DFT results

formula; space group; functional; calculated E_onset − E_g [eV]; energy at which direct absorption first reaches 10 per micrometre [eV]; α at 589 nm (direct transitions only) [per μm]; limiting efficiency of a 0.5-micrometre-thick solar cell based on the direct absorption spectrum [%]
Na₃CoPd₃O₈ (sodium cobalt palladium oxide); C2/m; r2SCAN+U shifted to the HSE06 gap; 0.17; 2.28; 7.9; 24.7
IrSe₂F; R3m; r2SCAN+rVV10 shifted to the HSE06 gap; 0.21; 2.59; 0.00; 11.9
YAuSe₂ (yttrium gold selenide); P4̄2₁m; r2SCAN shifted to the HSE06 gap; 0.11; 2.56; 5.2; 28.3
NiAl2Se4; R-3m; r2SCAN+rVV10 shifted to the HSE06 gap; 0.11; 2.37; 0.00; 17.7